Computed values

the reaction MoO2(acac)2* → MoO2(acac)* + acac* on Mo(321) (acac: acetylacetonate) was studied in rev-vdW-DF2 (remark: this method missed its lab check; the barrier may be far too high, as the path may not begin at the reactant's lowest pose; the saddle is mainly another motion than the bond's breaking), where its reaction barrier measured from the adsorbed reactant equals 1.29 eV and its transition-state energy relative to the gas-phase reactant equals -5.43 eV. the aqueous conversion of [La(HPO4)(H2O)8]⁺ (capped square antiprismatic, singlet, ligand bound by 1 phosphoryl O, protonated at phosphoryl O) to [La(HPO4)(H2O)7]⁺ (tricapped trigonal prismatic, singlet, ligand bound by 2 phosphoryl O, protonated at phosphoryl O) (balanced by liquid water; ligand, in any protonation state: phosphate) was studied in PBE0-D3(BJ)/SMD//B3LYP-D4 with no outer waters (remark: not checked against measurements), where its standard ΔG at 25 °C equals -3.1 kJ/mol.